First-principles data

Li4Sr3Ti2N6 (space group C2/m); r2SCAN; calculated E_P at the smallest direct gap: 0.29 eV
Li2CaTi2N4 (space group I41/acd), gap: own, wavelength: 589, thickness: 500; r2SCAN; calculated E_P at the smallest direct gap: 0.09 eV
HfZrO2Se2 (space group R3m); r2SCAN; calculated E_P at the smallest direct gap: 0.06 eV
CdSnSCl2 (space group Cmcm), gap: HSE06, wavelength: 589, thickness: 500; r2SCAN; calculated E_P at the smallest direct gap: 0.09 eV
Cs2HfF6 (space group P-3m1), gap: HSE06, wavelength: 589, thickness: 500; r2SCAN; calculated E_P at the smallest direct gap: 0.64 eV
Hg2Mo2O7 (space group P-1); r2SCAN; calculated E_P at the smallest direct gap: 0.04 eV
Sr2CuSbI2 (space group R3m); r2SCAN+rVV10; calculated E_P at the smallest direct gap: 8.56 eV
Mg6Al6As8S15 (space group P2/m), gap: HSE06, wavelength: 589, thickness: 500; r2SCAN+rVV10; calculated E_P at the smallest direct gap: 2.95 eV
K2BiH (space group Pnma); r2SCAN; calculated E_P at the smallest direct gap: 0.00 eV; calculated absorption onset relative to the band gap: 0.20 eV
NbOCl2 (space group C2); r2SCAN+D4; calculated E_P at the smallest direct gap: 0.00 eV
SrP (space group P-62m); r2SCAN+rVV10; calculated E_P at the smallest direct gap: 0.20 eV; calculated absorption onset relative to the band gap: 0.72 eV
RbVNF3 (space group P4mm); r2SCAN; calculated E_P at the smallest direct gap: 0.00 eV
KBr2F (space group Pmc2_1), gap: HSE06, wavelength: 589, thickness: 500; r2SCAN; calculated E_P at the smallest direct gap: 0.00 eV
K4HgP2 (space group R-3m); r2SCAN+rVV10; calculated E_P at the smallest direct gap: 0.00 eV
TiMoB2O8 (space group I-4m2), gap: HSE06, wavelength: 589, thickness: 500; r2SCAN; calculated E_P at the smallest direct gap: 0.03 eV
LiCuHfSe3 (space group Cmc2_1), gap: HSE06, wavelength: 589, thickness: 500; PBE; calculated E_P at the smallest direct gap: 0.37 eV
CsAgSnF6 (space group P312); r2SCAN; calculated E_P at the smallest direct gap: 0.02 eV
GeSb3Te5I (space group R3m); r2SCAN+D4; calculated E_P at the smallest direct gap: 1.06 eV; calculated absorption onset relative to the band gap: 0.09 eV
Cd(HCO2)(OH) (space group Pmn2_1), gap: HSE06, wavelength: 589, thickness: 500; r2SCAN; calculated E_P at the smallest direct gap: 0.39 eV
LiCu2VS4 (space group P-42m); r2SCAN+rVV10; calculated E_P at the smallest direct gap: 0.00 eV
Mg2TiS4 (space group Cmmm); r2SCAN; calculated E_P at the smallest direct gap: 0.74 eV; calculated absorption onset relative to the band gap: 0.04 eV
Rb2TeI2Cl4 (space group P-1), gap: HSE06, wavelength: 589, thickness: 500; r2SCAN+rVV10; calculated E_P at the smallest direct gap: 2.29 eV
K3BaVS5 (space group P63mc); r2SCAN+rVV10; calculated E_P at the smallest direct gap: 0.00 eV
Ge2I3Br (space group R-3m); r2SCAN+rVV10; calculated E_P at the smallest direct gap: 0.37 eV; calculated absorption onset relative to the band gap: 0.42 eV